Simulation summary

compound; space group; case; functional; remark; result; observed
tetragonal FeIr2Al4; P42/mmc; -; MACE-MPA-0 (machine-learned potential); -; "shear modulus (Hill average) 99.46 GPa; Young's modulus (Hill average) 252.9 GPa; highest zone-centre vibration of the computed cell 414.9 cm⁻¹; energy relative to the I4/mmm order -17.74 meV/atom; Poisson's ratio (Hill average) 0.272; longitudinal speed of sound in a polycrystal 5.937 km/s"; -
monoclinic C22H8NiO6S12; P21/c; under 1.5 GPa pressure; MGGAC; doubtful; mean electron effective mass 1.79 m_e; -
Ag2HgSnSe4; Pmn21; -2% uniaxial strain along [001]; PBEsol; -; "energy relative to the unstrained cell 2.026 meV/atom; uniaxial stress, positive in tension -1.156 GPa"; -
tetragonal ordered FeS0.5Te0.125Se0.375; I4mm; uniaxial strain ε = +1.2% along [100]; PBEsol+DMFT; -; "largest lasting moment of a d shell in the paramagnet 0.374 μB; largest instantaneous moment of a d shell 1.852 μB"; -
tetragonal V8Cd; I4/mmm; -; r²SCAN; -; "density 6.806 g/cm³; mean distance to the nearest neighbour 2.521 Å; lattice constant a 9.072 Å; lattice constant c 3.083 Å; mean distance from the Cd site to its 14 nearest neighbours 2.894 Å"; -
rhombohedral Ga2Al2N3P; R3m; +1% (0001) biaxial strain, out-of-plane dimension fixed; r²SCAN; -; "mean distance to the nearest neighbour 1.988 Å; shortest distance from N to its first shell of neighbours 1.896 Å; longest distance from N to its first shell of neighbours 2.011 Å"; -
hexagonal TiZnAl; P63/mmc; uniaxial strain ε = -2% along [1-100]; HSE06; doubtful; density of states within about 0.2 eV of the Fermi level 0.218 states/eV per atom; -
FeCoMnNi; P2/m; on the lattice of FeCoPtNi; PBEsol; -; net magnetic moment 2.03 μB/atom; unstrained FeCoMnNi (fcc, Fm-3m): saturation moment per atom = 0.19 μB (as-cast, not at 0 K)
trigonal ordered In0.25Ga0.75P; P3m1; -3% (10-10) biaxial strain, out-of-plane dimension fixed; GAM; -; hole mass (harmonic mean over directions) 0.391 m_e; -
tetragonal Cu2NiSn; P4/mmm; -; LAK; -; "density of states within about 0.2 eV of the Fermi level 0.414 states/eV per atom; mean Fermi velocity 7.509 10⁵ m/s"; -
FeNi4In5; P4/mmm; -; MACE-MPA-0 (machine-learned potential); -; lowest optical phonon at the zone centre (negative if imaginary) 49.23 cm⁻¹; -
tetragonal TlAlPAs; I41md; cell parameters taken from InAlPAs; r²SCAN; -; "mean distance to the nearest neighbour 2.541 Å; mean distance from the Tl site to its 5 nearest neighbours 2.720 Å"; -